Simulation summary

Formula  Space group  Functional  Average net Bader charge per Rb atom [e]  Average net Bader charge per Li atom [e]  Average net Bader charge per Np atom [e]  Average net Bader charge per Cl atom [e]
Rb3Li2NpCl9  P-3m1  r2SCAN+U  0.89  0.91  2.33  -0.76